DFT results

- Ba<sub>4</sub>Ir<sub>3</sub>O<sub>10</sub> (Cmce, #64): DFT (r2SCAN) (remark: may be too low, without LO-TO splitting) ω<sub>max</sub> 723 cm-1